First-principles data

Task: estimate the PBEsol result for Ag2AlGaS4 (space group I-42m).
Answer: directional harmonic mean hole mass ⟨1/m_h*⟩⁻¹ 0.406 m_0, modulus of rigidity (Hill average) 22.00 GPa, Hill Young's modulus E_H 60.04 GPa, elastic constant C11 86.66 GPa and elastic constant C12 64.87 GPa

Q: What does rev-vdW-DF2 give for Hf4SnS9Se (space group P3m1)?
A: The directional harmonic mean hole mass ⟨1/m_h*⟩⁻¹ is 0.303 m_0.